ScGd$_3$O(110) slab [Pm$\bar{3}$m], top layer a half layer of Gd, then GdScO
functional: DFT (r2SCAN)
surface energy: 1.20 J/m²

Al$_2$SiTe(001) slab [I$\bar{4}$2d], top layer a half layer of Al, then SiTe
functional: r²SCAN+rVV10
calculated gap at face: 0.84 eV